formula	symmetry	case	theory	calculated electronic band gap [eV]
AlYSc2N4	P4mm	constrained to the Sc2InAlN4 lattice	HSE06	0.90
PdRh4Sc5	P4/mmm	-	BEEF-vdW	0.00
Ta2Hf3SbN6	P3m1	-	PBEsol	0.00
GaRhLi2	F-43m	(001) in-plane biaxial strain of +1.2%	LDA	0.00